Computed values

Compound & Case & Method & Remark & Result \\
\hline
near-interface O_i at the GaN(0001)/Al$_2$SiO$_5$ interface & 5.4 Å into the GaN from interface 2, the N face, (000-1), of GaN against Al2SiO5, bonded to 4 Ga at charge +2, bonded to 3 Ga at charge -2 & DFT-HSE06 & one site in one model; the defect moves or rebonds away from this site; this method missed its lab check & one third of the trace of the 14N hyperfine tensor A, atom with the most spin, charge state +1 28.0 MHz \\
V_O with added N near the a-La$_2$O$_3$/a-SiO$_2$ interface & a-La$_2$O$_3$ side of interface 1, d = 0.5 Å & DFT-HSE06 & one site in one model; this method missed its lab check & one third of the trace of the 14N hyperfine tensor A, atom with the most spin, charge state 0 20.9 MHz \\
N_O substitutional defect near the Al$_2$O$_3$/GaN(0001) interface & 1.8 Å into amorphous Al$_2$O$_3$ from interface 2 (N face, (000$\bar{1}$), of GaN), site bonded to 3 Al & DFT-HSE06 & one site in one model; this method missed its lab check & one third of the trace of the 14N hyperfine tensor A, atom with the most spin, charge state 0 24.5 MHz \\
an O vacancy with added N near the interface of SiO2 on Si0.75Ge0.25(001) strained to Si & 0.3 Å into the Si0.75Ge0.25 from interface 1 & DFT-HSE06 & one site in one model; this method missed its lab check & one third of the trace of the 14N hyperfine tensor A, atom with the most spin, charge state 0 9.4 MHz \\
single aluminum vacancy near the interface of fully strained Al$_{0.25}$Ga$_{0.75}$N on (0001)-oriented GaN & interface 2: N-polar GaN(000$\bar{1}$) in contact with Al$_{0.25}$Ga$_{0.75}$N, site 6.1 Å into Al$_{0.25}$Ga$_{0.75}$N with 4 N neighbours & DFT-HSE06 & one site in one model; the defect moves or rebonds away from this site; this method missed its lab check & one third of the trace of the 14N hyperfine tensor A, atom with the most spin, charge state +2 66.0 MHz \\
N replacing O, plus added H, near the interface of an amorphous HfO$_2$ layer on amorphous In$_2$O$_3$ & a-In$_2$O$_3$ side of interface 1, d = 0.6 Å & DFT-HSE06 & one site in one model; the passivant doesn't stay bonded at the defect; its depth differs with its charge; this method missed its lab check & one third of the trace of the 14N hyperfine tensor A, atom with the most spin, charge state +4 29.3 MHz \\
N_O substitutional defect near the SiO$_2$/GaN interface, polar-face model & 1.3 Å deep in a-SiO$_2$ on Ga-face GaN (0001), interface 1, 1 Ga + 1 Si neighbours & DFT-HSE06 & one site in one model; this method missed its lab check & one third of the trace of the 14N hyperfine tensor A, atom with the most spin, charge state +2 52.2 MHz \\
V_O with added N near the a-Al$_2$O$_3$/a-InGaZnO$_4$ interface & a-InGaZnO$_4$ side of interface 2, d = 0.7 Å & DFT-HSE06 & one site in one model; the passivant doesn't stay bonded at the defect; this method missed its lab check & one third of the trace of the 14N hyperfine tensor A, atom with the most spin, charge state +4 38.3 MHz \\
nitrogen dangling bond with two Si neighbours and one Ga neighbour plus an added F atom, near the interface of Si$_3$N$_4$ grown on the polar faces of GaN & a-Si$_3$N$_4$/GaN(0001) Ga-face, interface 1, 1.3 Å into the a-Si$_3$N$_4$ & DFT-HSE06 & one site in one model; the passivant doesn't stay bonded at the defect; the defect moves or rebonds away from this site; this method missed its lab check & one third of the trace of the 14N hyperfine tensor A, atom with the most spin, charge state -1 18.4 MHz \\
V_Al near the SiO$_2$/Al$_{0.25}$Ga$_{0.75}$N interface on the polar faces of Al$_{0.25}$Ga$_{0.75}$N & interface 1 (SiO$_2$ against metal-polar (0001) Al$_{0.25}$Ga$_{0.75}$N), 5.8 Å into Al$_{0.25}$Ga$_{0.75}$N, bonded to 4 N & DFT-HSE06 & one site in one model; this method missed its lab check & one third of the trace of the 14N hyperfine tensor A, atom with the most spin, charge state 0 12.4 MHz \\
an O vacancy with 2 N in place of 2 O beside it near the interface of amorphous Al2O3 on β-Ga2O3(-201) & 1.1 Å into the β-Ga2O3 from interface 1 & DFT-HSE06 & one site in one model; involves a charge at which two N have bonded as N2 or its anion; the defect moves or rebonds away from this site; this method missed its lab check & one third of the trace of the 14N hyperfine tensor A, atom with the most spin, charge state +5 19.2 MHz \\
N on O's site with added F near the interface of amorphous SiO2 on amorphous InGaZnO4 & 6.5 Å into the amorphous InGaZnO4 from interface 1 & DFT-HSE06 & one site in one model; this method missed its lab check & one third of the trace of the 14N hyperfine tensor A, atom with the most spin, charge state +3 48.8 MHz \\